Calculated properties

| Formula | Space group | System | Functional | Remark | Result |
|---|---|---|---|---|---|
| ordered Hf0.5Zr0.5O2 | #7 | Ti–F complex (Ti_Hf–F_O), polar orthorhombic phase, Hf and Zr in alternate (001) planes, charge -1, spin 1, on the O site with 2 Hf and 1 Zr at a mean 2.11 Å, about C1 symmetry, nucleus: Hf with 7 O at 2.06 to 2.29 Å, 3.5 Å from the atom with the most spin | HSE06 hybrid DFT | hardly checked against measurements for such a metal; the isotropic part lacks core polarization | ¹⁷⁷Hf principal hyperfine coupling constant (smallest in magnitude) 2.69 MHz; intermediate-magnitude principal value of the ¹⁷⁷Hf hyperfine tensor 2.86 MHz; largest-magnitude principal value of the ¹⁷⁷Hf hyperfine tensor 3.18 MHz |
| parallel bilayer of CdI2-type ZnBr2 on PtSe2 with its upper layer shifted 7/12 of the cell's long diagonal from AbC CaB stacking | - | sites lettered from the bottom, anions in capitals, strained to a common lattice, AbC AbC is at 1/3 | r2SCAN+rVV10 | not checked against measurements | E − E(AbC AbC) 3.83 meV per unit cell; vertical distance between the nearest atomic planes of adjacent layers 3.297 Å; potential step (top vacuum minus bottom vacuum) 152.5 mV |
| Ca at the Σ7 (321)[-111] STGB of bcc Mo | - | substituting for Mo 3.6 Å from the boundary plane, one solute atom per 0.93 nm² | r2SCAN meta-GGA | this method missed its lab check | segregation energy relative to a substitutional site in bulk Mo (negative = favorable segregation) -0.22 eV |
| gas-phase dissociation SnMe2(OMe)2 → SnMe(OMe)2 + CH3 | - | - | CCSD(T)//ωB97X-D3(BJ) | not checked against measurements | bond cleavage energy at 0 K 2.95 eV |
| a-InZnO (In:Zn = 1:2) | - | Zn atom (bonded to 3 O; to 4 O without the defect; 3.38 Å from the defect) at an O vacancy holding one H (charge -1; as H on metal; the missing O was bonded to 4 Zn; nearest metals Zn at 1.7 Å, Zn at 1.8 Å, Zn at 2.3 Å, Zn at 3.2 Å and Zn at 3.4 Å) | r2SCAN meta-GGA | such values missed their lab check; a learned potential made the glass; it may ionize in a larger cell; metals trap two of the electrons, and in HSE06 such forms are almost never as stable as charge +1; includes a lasting rearrangement of the glass | ⁶⁷Zn quadrupole coupling C_Q (eQV_zz/h) 45.1 MHz; ηQ 0.52 |
| amorphous In-Ga-Zn-O (In:Ga:Zn = 3:2:1) | - | O atom (bonded to 3 In and 1 Ga; 3.65 Å from the defect) at an O vacancy (charge +2; the missing O was bonded to 4 In; nearest metals In at 2.3 Å, In at 2.4 Å, In at 2.6 Å, In at 2.7 Å and Ga at 3.3 Å) | HSE06 on r2SCAN geometries | such values missed their lab check; a learned potential made the glass; the structure isn't a minimum in HSE06 | ¹⁷O NMR quadrupolar coupling parameter C_Q -2.80 MHz |
| Sr-substituted polar orthorhombic Hf0.25Zr0.75O2 with Sr on 6.25% of cation sites and 3.12% of the O sites vacant to compensate it | - | stress-free, one quasi-random Zr23Hf7Sr2O62 cell, single domain, axis 1 the long one and 3 along the polarization as counted from fluorite | HSE06 hybrid DFT | not checked against measurements | stiffness matrix element C11 324 GPa; stiffness matrix element C22 352 GPa; stiffness matrix element C33 361 GPa; stiffness matrix element C23 115 GPa; stiffness matrix element C13 99 GPa; stiffness matrix element C12 124 GPa |
| amorphous In-Ga-Zn-O (In:Ga:Zn = 1:3:6) | - | Ga atom (with a share of the trapped electrons; neighbours O at 1.84, 1.85 and 1.86 Å; nearest metal Ga at 2.43 Å; 1.61 Å from the defect) at an O vacancy (charge 0; the missing O was bonded to 2 Ga and 1 Zn; nearest metals Ga at 1.5 Å, Ga at 1.6 Å, Zn at 2.4 Å, Ga at 3.3 Å and Zn at 3.5 Å) | r2SCAN meta-GGA | such values missed their lab check; a learned potential made the glass | ⁷¹Ga quadrupole coupling constant (C_Q) -15.4 MHz; ηQ 0.40 |